Calculated properties

LAK + Landauer transport predicts that P-for-Si substitution at the (131) twin boundary of C54-TiSi2 (1.37 solute atoms per nm², with a the shortest axis and c the longest) (remark: the same calculation in r2SCAN missed its lab check on pure metals' clean boundaries; may not be converged) has a Δγ_GB (specific resistance change from the clean GB) of 0 fΩ m², a resistance-area product of 1.90 fΩ m², an average probability of electron reflection of 54.5 % and a conductance per area from the Landauer formula of 0.2860 ×10¹⁵ S/m². r2SCAN+rVV10 predicts that the reaction Hf-N-H* + AlCl3 → Hf-N-AlCl2* + HCl (next cycle's ligand exchange; following N-H* + HfCl4 → N-HfCl3* + HCl and then N-HfCl3* + NH3 → N-HfCl2(NH2)* + HCl and then N-HfCl2(NH2)* + NH3 → N-HfCl(NH2)2* + HCl and then N-HfCl(NH2)2* + NH3 → N-Hf(NH2)3* + HCl; the grafted Hf is bonded to one N and two NH2 of the surface) on β-Si3N4(0001) with 6.0 NH2 and 6.0 NH per nm² (1.50 nm² cell) has a length of the newly formed Al-N bond in the product of 1.81 angstrom. r2SCAN+rVV10 gives the ligand transfer F* + Si(CH3)4 → CH3* + SiF(CH3)3, which hands CH3 to a top Al atom (originally bonded to 5 F) on five-coordinate site of α-AlF3(01-12) (1.92 nm² cell) a carbon-aluminum distance in the transition-state geometry, for the bond that forms of 2.00 angstrom, a silicon-fluorine distance in the transition-state geometry, for the bond that forms of 2.01 angstrom, an interatomic Si-C distance in the activated complex (bond cleaved by the reaction) of 2.66 angstrom, an interatomic F-Al distance in the activated complex (bond cleaved by the reaction) of 1.75 angstrom and a lower-bound estimate of the imaginary harmonic frequency at the transition state of 125 cm-1. RPBE ΔSCF on r2SCAN+rVV10 geometries predicts that a C atom (in C5O5W; bonded to O and W, and to 3 Mo of the surface; one of 3 alike) of the adsorbed product of the step W(CO)6 → W(CO)5* + CO* on bare Mo(110) surface (coverage 0.89 per nm²) (remark: its lab check passed, but had no case like this; the product may have lower forms) has a C 1s core-electron binding energy (CEBE) from E_F on a scale anchored to one measured line of 284.61 eV.